Simulation summary

Within SevenNet-0 (machine-learned potential), Pt₂In in P1̄, #2 is found to have a maximum zone-centre vibrational frequency of the computational cell of 158.9 cm⁻¹.

Within r²SCAN, Ti2HgI2Br2 in C2/m is found to have a maximum zone-centre vibrational frequency of the computational cell of 294.5 cm⁻¹ and a mixing enthalpy with respect to C2/m Ti₂HgBr₄ and C2/m Ti₂HgI₄ of 2.449 meV/atom.

Within PET-MAD-S 1.6 (machine-learned potential), HfPd5 in P2/m is found to have a maximum zone-centre vibrational frequency of the computational cell of 200.8 cm⁻¹.

Within r²SCAN, Sn₂SeS in Cm, #8 is found to have a maximum zone-centre vibrational frequency of the computational cell of 281.8 cm⁻¹ and a mixing enthalpy with respect to I4/m SnS and I4/m SnSe of 5.362 meV/atom.

In2GaAlP2As2 in Cm was studied in MACE-MPA-0 (machine-learned potential), where its maximum zone-centre vibrational frequency of the computational cell equals 407.7 cm⁻¹ and its mixing enthalpy with respect to Cm In₃AlP₂As₂ and Cm Ga₃AlP₂As₂ equals 24.09 meV/atom.

Within PBEsol, MgCdS₂ in Pm, #6 is found to have a maximum zone-centre vibrational frequency of the computational cell of 393.8 cm⁻¹.

MnTe in Cmc21 (+2.4% uniaxial strain along [100]) was studied in MACE-MPA-0 (machine-learned potential), where its maximum zone-centre vibrational frequency of the computational cell equals 171.3 cm⁻¹.

Ca₅MgGe₂O₂ in Imm2, #44 was studied in r²SCAN, where its maximum zone-centre vibrational frequency of the computational cell equals 399.1 cm⁻¹.